DFT results

r2SCAN run on MnNaB4 in Pbam finished: magnetic moment = 0.0 μB per atom
r2SCAN run on PdNiFe2 in P4/mmm, (101) surface plane finished: work function = 4.4 eV
r2SCAN run on W3SnTi3Pb2O18 in P-1 finished: magnetic moment = 0.0 μB per atom
r2SCAN+rVV10 run on Ba3La2Ge2Te4 in R3m finished: formation energy = -1.6 eV per atom
r2SCAN run on InGeSiP in Pmc2_1 finished: electronic permittivity by r2SCAN = 11.84
r2SCAN run on AlBe6CuLi in I4_1md finished: bulk modulus = 111 GPa
r2SCAN run on Mg2GaAsN4 in I-4 finished: bulk modulus = 158 GPa
r2SCAN run on Sn3Cd2Cu13 in I-4m2 finished: formation energy = 0.0 eV per atom
r2SCAN run on TiGeO4 in Cmmm, temperature: 300 finished: lattice thermal conductivity along c at 300 K by the Boltzmann equation in r2SCAN = 28.32 W/(m K)
r2SCAN+rVV10 run on Ge4Te3S in R-3m finished: calculated least direct gap = 0.31 eV
at 0 K, the Pockels tensor run on PrRb2SbSe4 in P2_1/m finished: largest clamped Pockels coefficient r = 0.00 pm/V, clamped n³r over the permittivity along the field in the best direction = 0.00 pm/V, largest clamped n³r = 0.00 pm/V
r2SCAN run on MgIn3N4 in P-43m, (311) surface finished: surface energy = 1.3 J/m²
r2SCAN run on BeNa2F4 in Ama2 finished: calculated band gap = 7.7 eV
r2SCAN run on WRe3Ir2Al4 in P4mm finished: magnetic moment = 0.0 μB per atom
r2SCAN+rVV10 run on ZrBiYPbO6 in R3 finished: calculated band gap = 3.4 eV
HSE06 run on HfCs2Ge2O6 in R-3m finished: calculated band gap = 5.0 eV
r2SCAN run on LiYGe2Se4 in Cm, (001) surface finished: surface energy = 0.4 J/m²
r2SCAN run on InGaAsP in Pmm2 finished: magnetic moment = 0.0 μB per atom
r2SCAN run on In2Pd5Li2 in P4/mmm, (201) surface plane finished: surface energy = 1.2 J/m²
PBEsol run on RhSm2Ca5 in Cmcm, (061) surface plane finished: surface energy = 0.6 J/m²
r2SCAN+rVV10 run on rocksalt MgSe finished: volume = 20 Å³ per atom
PBEsol run on CuLi2Sb in F-43m finished: density = 5.43 g/cm³, energy above competing phases = 23 meV/atom
r2SCAN+rVV10 run on Sn2Ag3Ge3P6 in I-43m, (110) surface plane finished: surface energy = 1.0 J/m²
linear response in r2SCAN run on Na3BaTa4O12 in Im-3 finished: electron-phonon coupling λ in r2SCAN = 0.21
HSE06 run on ordered Na1.5Li1.5As in Cmce finished: calculated band gap = 1.4 eV
DD-r2SCANH with spin-orbit coupling run on Cu2S in Pn-3m finished: calculated band gap = 2.6 eV; vs lab value: Cu2S (P21/c): band gap 1.2 eV (p-type)
HSE06 run on TaLi8O6 in P-1 finished: calculated least direct gap = 1.81 eV
G0W0@r2SCAN run on CdHgRbF6 in F-43m finished: narrowing of the bands at the Fermi level by G0W0 from r2SCAN = -1 %, occupied bandwidth by G0W0 from r2SCAN = 7.03 eV, quasiparticle weight Z at the Fermi level by G0W0 from r2SCAN = 0.50
Boltzmann equation in PET-MAD, on a structure that the potential relaxed and DFT didn't run on zincblende GaN, temperature: 300 finished: share of the lattice thermal conductivity that is tunnelling between modes at 300 K by the Boltzmann equation in a learned potential = 0.98 %, share of the heat-carrying phonons' scattering that is by four-phonon collisions at 300 K by the Boltzmann equation in a learned potential = 6.6 %, free path beyond which half of the heat is carried at 300 K by the Boltzmann equation in a learned potential = 264.0 nm, lattice thermal conductivity along a at 300 K by the Boltzmann equation in a learned potential = 219.91 W/(m K), lattice thermal conductivity along b at 300 K by the Boltzmann equation in a learned potential = 219.91 W/(m K), lattice thermal conductivity along c at 300 K by the Boltzmann equation in a learned potential = 219.91 W/(m K); vs lab value: GaN (P63mc): thermal conductivity 2 W/(cm K) (single crystal, 1e+18 carriers per cm³, in the basal plane, 298 K, n-type, laser flash); GaN (wurtzite, P63mc): thermal conductivity 225 W/(m K) (along c, low defect density, natural isotopes)
Boltzmann equation in r2SCAN run on TiCaTeO6 in P312, temperature: 300 finished: mean lattice thermal conductivity in r2SCAN at 300 K = 7.1 W/(m K), lattice thermal conductivity in its worst direction at 300 K by the Boltzmann equation in r2SCAN = 4.37 W/(m K), ratio of the best direction's lattice thermal conductivity to the worst's at 300 K by the Boltzmann equation in r2SCAN = 1.92, mean width of the phonons, as a share of their frequency, at 300 K by the Boltzmann equation in r2SCAN = 1.73 %, share of the lattice thermal conductivity that is tunnelling between modes at 300 K by the Boltzmann equation in r2SCAN = 3.17 %
r2SCAN+rVV10 run on Mg5ZnNO10H7F4 in P2_1 finished: density = 2.77 g/cm³, energy above competing phases = 42 meV/atom, cohesive energy = 4.33 eV/atom
r2SCAN+U run on TiFeBiSrO6 in Pc finished: largest atomic moment = 3.94 μB, magnetisation = 0.00 T, lead of parallel spins over the best other order = -90.6 meV per magnetic atom